monoclinic Ge2Sb2Se5 (Cm, #8) was studied in DFT (PBEsol), where its E_form equals -0.2 eV atom⁻¹.